| Compound | Symmetry | Case | expt. | Theory | Result |
|---|---|---|---|---|---|
| calcite-type GaBO3 | R-3c | - | - | DFT (r2SCAN) | modulus of rigidity (G) 117 GPa; elastic modulus 297 GPa |
| Ga4 O9 Sr3 | P-1 | - | - | DFT (r2SCAN) | κL along the highest-κ direction at 300 K (r2SCAN, BTE) 2.45 W m-1 K-1 |
| A15 Zr3Au | Pm-3n | - | - | DFT (r2SCAN) | formation energy from the elements -0.37 eV per atom |
| CuGe2As3 | Cc | (100) surface | - | DFT (PBEsol) | surface energy γ 0.73 J/m^2 |
| Co4 Ga1 Ti3 | R-3m | - | - | DFT (r2SCAN) | mean screening shift of the Co 2p3/2 core level -0.05 eV |
| Bi5 Pd3 Sr2 (041) surface | Cmc21 | - | - | r2SCAN+rVV10 | surface energy γ 0.70 J/m^2 |
| Al2 Ge1 N4 Zn1 | Pmn21 | temperature: 300 | - | Boltzmann equation in r2SCAN | average lattice thermal conductivity at 300 K (r2SCAN) 72.85 W m-1 K-1; r2SCAN BTE phonon thermal conductivity κph in the direction of poorest heat conduction at 300 K 65.64 W m-1 K-1; κL,max/κL,min at 300 K (r2SCAN, BTE) 1.17; average relative linewidth ⟨Γ/ω⟩ at 300 K from the r2SCAN phonon Boltzmann equation 0.43 %; off-diagonal share of the lattice thermal conductivity at 300 K from r2SCAN Boltzmann transport 0.21 % |
| B3 Ca5 F1 O9 | Cm | - | - | PBE0 | formation energy from the elements -3.11 eV per atom |
| Co4 Ga11 Zn1 | P2/m | - | - | DFT (r2SCAN) | average volume per atom 15.2 Å³/atom |
| Zn2TiON2 | Cmc21 | (100) surface | - | DFT (r2SCAN) | IP 5.71 eV |
| chalcopyrite CuAlTe2 | - | - | thermal conductivity = 0.0325 W/(cm K), or 3.25 W/(m K) (chalcopyrite) | Boltzmann equation in r2SCAN | off-diagonal share of the lattice thermal conductivity at 300 K from r2SCAN Boltzmann transport 1.13 %; κL,max/κL,min at 300 K (r2SCAN, BTE) 1.01; r2SCAN phonon thermal conductivity κph in the direction of poorest heat conduction at 300 K 9.80 W m-1 K-1; average relative linewidth ⟨Γ/ω⟩ at 300 K from the r2SCAN phonon Boltzmann equation 1.07 %; average lattice thermal conductivity at 300 K from the Boltzmann transport equation with r2SCAN 9.85 W m-1 K-1 |
| Mg1 O9 Ti4 | C2/m | - | - | hybrid DFT (HSE06) | calculated min. direct gap 4.05 eV |
| In3 Sb3 Zr10 (10-10) surface | P-62m | - | - | DFT (r2SCAN) | surface energy γ 1.49 J/m^2 |
| S1 Se1 Si1 | P21/c | - | - | DD-r2SCANH with spin-orbit coupling | Eg^dir − Eg (DD-r2SCANH) 0.03 eV |
| Se3 Sn2 | Pnma | - | - | HSE06+D3 | average volume per atom 25.1 Å³/atom |
| Cu1 Pr1 Se3 Sr1 | Pnma | - | - | r2SCAN+rVV10 | theoretical density 5.71 g/cc; energy relative to competing phases -10 meV per atom |
| Br6 In1 Sb1 | C2 | - | - | r2SCAN+rVV10 | net magnetization 0.00 μB/atom |
| Th2S3-type Ti2O3 | - | - | Ti2O3 (R-3c): linear thermal expansion coefficient = 26 10⁻⁶/K (along c, 283 to 333 K), Grüneisen parameter = 1.13 | r2SCAN, quasi-harmonic to first order | average linear CTE at 300 K (r2SCAN) 7.4 ×10⁻⁶ K⁻¹; mean αL (r²SCAN, 300–1000 K) 9.2 ×10⁻⁶ K⁻¹; r2SCAN-calculated mean Grüneisen constant at 300 K 1.68; constant-volume thermal pressure coefficient at 300 K from the r2SCAN functional 5.54 MPa/K |
| TiNb3C4 | Cmmm | (010) surface | - | DFT (r2SCAN) | surface energy γ 1.56 J/m^2 |
| In2 Sb1 Ti5 | I4/mmm | - | - | DFT (r2SCAN) | average interband ε2 from 800 to 2500 nm 39.5; ⟨σ_abs⟩/V over the 700–1350 nm band for a small sphere in H₂O 4.9 μm² per μm³; ⟨σ_abs⟩/V over the 400–700 nm band for a small sphere in H₂O 16.2 μm² per μm³ |
| O1 Se1 Zr1 | P213 | - | - | Boltzmann equation in r2SCAN | off-diagonal share of the lattice thermal conductivity at 300 K from r2SCAN Boltzmann transport 1.58 %; κL,max/κL,min at 300 K (r2SCAN, BTE) 1.00; r2SCAN BTE phonon thermal conductivity κph in the direction of poorest heat conduction at 300 K 8.09 W m-1 K-1; average relative linewidth ⟨Γ/ω⟩ at 300 K from the r2SCAN phonon Boltzmann equation 0.65 %; average lattice thermal conductivity at 300 K (r2SCAN) 8.09 W m-1 K-1 |
| V6RhCu | Pm-3 | (221) surface | - | DFT (r2SCAN) | workfunction 4.01 eV |
| Cd3Te2S | P3m1 | - | - | derived from AMSET without the carriers' screening of phonons (r2SCAN's bands fitted to HSE06's, with spin-orbit coupling), and from the phonons' Boltzmann equation (r2SCAN) | maximum n-type thermoelectric figure of merit at 600 K (κL scaled from 300 K) 0.128 |
| Gd1 La2 O3 | Immm | - | - | DFT (r2SCAN) | theoretical density 8.26 g/cc; energy relative to competing phases 67 meV per atom; E_coh 6.42 eV per atom; density of states at the Fermi level 0.49 per eV per atom |